{"formula": "CuPtCo4", "sg": "Pmm2", "xc": "EAM (force field)", "cell volume per atom [Å3/atom]": 11.7}